| formula | symmetry | case | theory | remark | result |
|---|---|---|---|---|---|
| BaN6 | P21/m | Sr substituting for Ba, 1 in 4 | r²SCAN | - | calculated widest gap near the Fermi level 4.261 eV; calculated gap between filled and empty levels 4.261 eV |
| CuKS | No. 194 | neutral v$_\text{K}$, 24-atom simulation cell | r2SCAN+D4 | doubtful | net spin moment of the cell 0.500 μB; largest spin moment on one atom 0.038 μB |
| (10$\bar{1}$0)-oriented ZnPtSr surface | No. 189 | 18.8 Å thick | PET-OMat-S (machine-learned potential) | - | surface energy 0.7 J/m² |
| ScSeCl | - | two-dimensional crystal | PBEsol | - | ionization energy 6.0 eV |